Simulation summary

[r2SCAN meta-GGA] amorphous In-Zn oxide (In:Zn = 1:3), Zn atom (bonded to 4 O; 3.43 Å from the defect) at an O vacancy holding one H (charge -1; as H on metal; the missing O was bonded to 2 In and 2 Zn; nearest metals Zn at 1.9 Å, In at 1.9 Å, Zn at 2.1 Å, In at 2.4 Å and Zn at 2.7 Å) (remark: such values missed their lab check; a learned potential made the glass; it may ionize in a larger cell; metals trap two of the electrons, and in HSE06 such forms are almost never as stable as charge +1): zinc-67 quadrupolar coupling C_Q = -31.8 MHz, η (EFG) = 0.30
[RPBE] Ge DB backed by three Ge atoms near the Ge(001)/GeO2 interface, 1.5 Å into the Ge from interface 2, total charge 0, reaction: Ge-H + H2O → Ge-OH + H2 (remark: one path at one site in one model; the products have a lower arrangement; not checked against measurements): reverse barrier = 1.25 eV, E_FS − E_IS = 0.43 eV